Calculations on Cu substituting for Pb (site 1 of 2) in Pb2ZrNbO6 [R3m] (1 in 8) with r2SCAN+SOC (remark: doubtful: it includes the strain energy of another functional's geometry) yield a ΔE$_{sub}$ of 0.58 eV.

With PET-OMAD-S (machine-learned potential), we obtain for a Ge-on-C substitution (next to 3 Mo and 3 Zr) in rhombohedral MoTiZr$_{2}$C$_{4}$ [R3m, #160] (1 in 16) (remark: doubtful: the cell, or its vacuum, may be too small for this result) a ΔE$_{sub}$ of 1.86 eV.

Calculations on a Se-on-As substitution (next to 3 Al and 1 In) in monoclinic Al$_{3}$In$_{5}$As$_{2}$Sb$_{6}$ [Pm, #6] (1 in 4) with HSE06 (remark: doubtful) yield a ΔE$_{sub}$ of 0.38 eV.

With r2SCAN+SOC, we obtain for a Cd-on-Mg substitution (next to 7 Ag, 4 Mg and 3 Pd) in trigonal Ag$_{3}$Pd$_{2}$Mg$_{4}$ [P$\bar{3}$m1, #164] (1 in 16) (remark: doubtful: it includes the strain energy of another functional's geometry) a ΔE$_{sub}$ of 0.29 eV.

With r2SCAN, we obtain for a Sb-on-Ir substitution in tetragonal CuIrCa$_{2}$N [P4/mmm, #123] (1 in 6) a ΔE$_{sub}$ of 1.67 eV.

With PET-OMat-S (machine-learned potential), we obtain for Ge substituting for As in Cu3AsS2Se2 [Fmm2] (1 in 4) a ΔE$_{sub}$ of -1.01 eV.

With HSE06, we obtain for an Al-on-Si substitution in tetragonal Hf$_{3}$Si$_{2}$ [P4/mbm, #127] (1 in 12) a ΔE$_{sub}$ of 1.31 eV.

With optPBE-vdW, we obtain for an I-on-S substitution (site 3 of 3) in trigonal PtHf$_{2}$S$_{6}$ [P$\bar{3}$m1, #164] (1 in 24) a ΔE$_{sub}$ of 1.03 eV.

Calculations on a Sn-on-Mg substitution (site 2 of 3) in monoclinic Mg$_{9}$Ca$_{2}$Ba [C2/m, #12] (1 in 27) with PBEsol yield a ΔE$_{sub}$ of -0.91 eV.

Calculations on O substituting for C (next to 6 Ta) in Ta4VC5 [I4/mmm] (1 in 25) with PBEsol (remark: doubtful: the cells may differ in a second way, such as a distortion that only some of them made, so their differences needn't come from the stated change) yield a ΔE$_{sub}$ of -2.37 eV.

With r2SCAN+SOC, we obtain for Hf substituting for Ta in TaCuGa2 [P4/mmm] (1 in 8) (remark: doubtful: it includes the strain energy of another functional's geometry) a ΔE$_{sub}$ of -0.90 eV.

With r2SCAN, we obtain for Tl substituting for In (site 2 of 2) in KYIn2Cl6 [R3] (1 in 6) a ΔE$_{sub}$ of -0.55 eV.

Calculations on Cl substituting for Te (site 5 of 7) in Bi2Sb4S2Te7 [P3m1] (1 in 21) with r2SCAN+D3(BJ) (remark: doubtful: the cells may differ in a second way, such as a distortion that only some of them made, so their differences needn't come from the stated change) yield a ΔE$_{sub}$ of -0.70 eV.

With r2SCAN+SOC, we obtain for a Sb-on-As substitution in hexagonal InTa$_{4}$C$_{2}$As [P$\bar{6}$m2, #187] (1 in 4) (remark: doubtful: it includes the strain energy of another functional's geometry) a ΔE$_{sub}$ of 1.86 eV.

Calculations on Al substituting for Ga (4-fold site) in BaAu2Ga2 [P4/nmm] (1 in 16) with MACE-MPA-0 (machine-learned potential) yield a ΔE$_{sub}$ of -0.05 eV.

Calculations on a Nb-on-vanadium substitution in tetragonal VBa$_{2}$S$_{4}$ [I4/mmm, #139] (1 in 5) with r2SCAN+rVV10 (remark: doubtful: it includes the strain energy of another functional's geometry) yield a ΔE$_{sub}$ of -1.37 eV.

Calculations on substitutional Cr in Ni (1 in 27) with HSE06 (remark: doubtful: it includes the strain energy of another functional's geometry) yield a ΔE$_{sub}$ of -1.44 eV.

Calculations on Ge substituting for Fe in B2 CoFe [Pm-3m] (1 in 16) with PBEsol yield a ΔE$_{sub}$ of -0.60 eV.

With r2SCAN, we obtain for a Ge-on-Sb substitution (site 2 of 3) in monoclinic Al$_{2}$Ga$_{5}$P$_{4}$Sb$_{3}$ [Cm, #8] (1 in 9) a ΔE$_{sub}$ of 0.28 eV.

Calculations on a Cd-on-Zn substitution (next to 1 Ni and 2 Zn) in orthorhombic Zn$_{3}$NiLa$_{2}$ [Pmm2, #25] (1 in 12) with AM05 (remark: doubtful: it includes the strain energy of another functional's geometry) yield a ΔE$_{sub}$ of 0.04 eV.

With rVV10, we obtain for In substituting for Zn in La2Zn2AsSbO2 [P4mm] (1 in 8) (remark: doubtful: it includes the strain energy of another functional's geometry) a ΔE$_{sub}$ of 1.03 eV.

With r2SCAN, we obtain for a Nb-on-Sn substitution in tetragonal Sn$_{2}$Ba$_{3}$O$_{7}$ [I4/mmm, #139] (1 in 4) a ΔE$_{sub}$ of -2.70 eV.

With optPBE-vdW, we obtain for a P-on-As substitution in orthorhombic Sc$_{4}$AsTe$_{3}$ [Cmmm, #65] (1 in 4) a ΔE$_{sub}$ of -0.46 eV.

With r2SCAN, we obtain for B substituting for Ga (next to 4 As) in Ga2Al4As5Sb [R3] (1 in 8) a ΔE$_{sub}$ of 2.00 eV.